Calculated properties

[LAK on r2SCAN geometries] amorphous In-Zn oxide (In:Zn = 1:3), Zn atom (bonded to 4 O; 3.72 Å from the defect) at an O vacancy (charge +2; the missing O was bonded to 1 In and 3 Zn; nearest metals Zn at 1.9 Å, In at 2.6 Å, Zn at 2.7 Å, Zn at 2.7 Å and Zn at 3.1 Å) (remark: such values missed their lab check; a learned potential made the glass; the sign means little, as η is near 1): ⁶⁷Zn quadrupole coupling constant (C_Q) = -18.9 MHz
[optB86b-vdW on r2SCAN geometries] AlCTa2 [P63/mmc], vacancy-assisted Co migration, on the Al sublattice, in a pair with one Al vacancy (remark: not checked against measurements; a lower path may be missing; activation energies built on it missed their lab check): in-plane migration barrier, (001) plane = 0.68 eV, highest saddle-point energy for solute jumps, relative to the most stable solute–vacancy pair = 0.68 eV
[rev-vdW-DF2] atomic H adsorbed on Mo(110) precovered with 12.5 CO per nm², 1.12 nm² cell: Bader charge on the adsorbate (net) = -0.35 e, change in surface work function after adsorption = -0.03 eV, highest harmonic vibrational frequency of the adsorbate = 1430 cm⁻¹
[HSE06-D3(BJ)//r2SCAN+rVV10] Si(111) surface with each topmost Si atom bonded to one H atom, etch step (*Si)GeHF2 + HF(g) → *SiH + GeHF3(g) (HF breaking the last Ge-Si back bond), cell area 1.15 nm² (remark: r2SCAN+rVV10 missed its lab check on barriers): E_act (adsorbed reactants → TS) = 2.05 eV, TS energy relative to isolated reactants = 1.72 eV, ΔE‡_rev (adsorbed products → TS) = 1.80 eV
[r²SCAN] non-crystalline InGaZnO4 formed by cooling at 3 kelvin per picosecond, Ga atom (bonded to 4 O; 2.99 Å from the defect) at an O vacancy holding one H (charge -1; as H on metal; the missing O was bonded to 2 In and 1 Zn; nearest metals In at 1.8 Å, In at 1.8 Å, Zn at 2.0 Å, Ga at 3.0 Å and Ga at 3.4 Å) (remark: such values missed their lab check; a learned potential made the glass; metals trap two of the electrons, and in HSE06 such forms are almost never as stable as charge +1; the sign means little, as η is near 1): ⁷¹Ga NMR quadrupolar coupling parameter C_Q = 17.0 MHz, EFG tensor asymmetry = 0.92
[HSE06 (partly with r2SCAN force constants) + T-matrix and Boltzmann transport] cubic BAs [F-43m], P on B's site, charge +1, 1 unpaired electron, no free-carrier scattering (remark: the same calculation in r2SCAN missed its lab check on dopants that give free carriers; leaves out scattering by the defect's spin or reorientation; rough, as it's largely extrapolated to long waves; rough, as its electronic state depends on the k-points): κL at 300 K with 1 × 10²¹ defects/cm³ = 28.5 W m-1 K-1
[LDA] rutile TiO2 supercell (8 formula units) containing 1 oxygen vacancy and 2 Al substituting for Ti, lowest arrangement found, (101) film strained 50% of the way to the lattice of SnO2, space group P1 (remark: not checked against measurements): strain-induced energy change ΔE from the zero-stress state = 46.0 meV per formula unit, ½(σ11 + σ22) in the film plane (positive when tensile) = 8.3 GPa, in-plane strain imposed via the basal lattice parameter (positive = tensile) = 2.45 %, in-plane film strain due to the mismatch in c (positive if tensile) = 4.52 %
[r2SCAN+rVV10//rev-vdW-DF2] CH3CCHCCH2/θ-CuAl2(001) (Al termination, O precoverage 10.9 nm⁻²), supercell area of 1.46 nm² (remark: the same calculation in rev-vdW-DF2 missed its lab check on clean surfaces; the surface itself rearranges; the layer rearranges into a higher form than its reference, and a lower one may exist; the layer has a lower arrangement that the search missed; may include a further rebuilding of the surface): formation energy relative to CH4(g) and H2(g) = 4.68 eV, ΔE_ads relative to the clean surface (positive = weaker adsorption) = -0.45 eV